DFT results

[r2SCAN] KPt₂In₃ (C2/m, #12): formation energy = -0.45 eV per atom
[the study of adsorption in HSE06+D4 (starting from r2SCAN's structures)] Y₂Ni₂In(010) surface (Cmmm, #65), slab: large: adsorption energy of Cl by HSE06+D4 = -2.78 eV, adsorption energy of OH by HSE06+D4 = -1.93 eV, adsorption energy of Cl less that of OH by HSE06+D4 = -0.85 eV